First-principles data

* Sc2PtGe2 (P4/mbm): HSE06 calculated Eg 0.00 eV
* Rb3GaSb2 (Ibam): r²SCAN+rVV10 calculated Eg 0.80 eV
* Ba2MgTe3 (Pnma): HSE06 calculated Eg 2.24 eV
* CaScNi4 (F-43m): r2SCAN calculated Eg 0.00 eV